DFT results

We ran rev-vdW-DF2 on HCOOH(ads) on Rh(111) with an initial acetylacetonate coverage of 1.3 per nm² (1.57 nm² cell, acac: acetylacetonate) (remark: this method missed its lab check on clean surfaces) and found that its adsorption energy E$_{ads}$ (negative = bound) is -0.83 eV.

When the reactant complex of the gas-phase abstraction Si(CH3)3(N(CH3)2) + O → Si(CH3)3(N(CH2)(CH3)) + OH (total spin 1) is calculated with ωB97X-D3(BJ), the entropy minus the summed entropies of the isolated reactants, all at 1 bar and 298 K is -115.6 J/(mol K), the length of the extra nitrogen-oxygen bond connecting the two reaction partners is 2.21 Å, the order of the additional nitrogen-oxygen bond between the two reacting species from Mayer analysis is 0.29, the Hirshfeld fragment charge (first reactant) is 0.15 e and the sum of atomic spin populations over the first reactant is 0.32.

We ran DD-r2SCAN on a Si–vacancy defect pair (Si$_\text{Ge}$–v$_\text{Ge}$) in Ge (overall spin moment 2 μB when the defect charge is -2, 1 μB when it is -3) (remark: the spin is unsure; the pair isn't bound at some charges; depends on the cell's size; such values missed their lab check) and found that its E$_{em}$ for electron capture at q = -2 (vertical, if radiative) is 0.08 eV, its vertical optical ionization energy, electron to the conduction band, initial charge state -3 is 0.20 eV, its photon energy of vertical emission on hole capture at charge -3, if radiative is 0.50 eV and its vertical absorption energy for exciting a valence band electron to the defect at charge -2 is 0.62 eV.

When Ge-Se bond breaking by acid hydrolysis (H$_{3}$O⁺, aqueous) in the GeH$_{2}$(OH)-SeGeH$_{3}$ cluster model of GeSe (3 extra explicit H2O, [etchant] = 1 M, associative pathway) is calculated with PBE0-D3(BJ)/SMD//B3LYP-D4 (remark: this method missed its lab check; the change with temperature is unreliable; probably too high, as the hydronium must stay beside the bond), the log10(k$_{Eyring}$/s⁻¹) per bond at 80 °C with 1 mol/L etchant is -3.7 and the log10(k$_{Eyring}$/s⁻¹) per bond at 160 °C with 1 mol/L etchant is -2.4.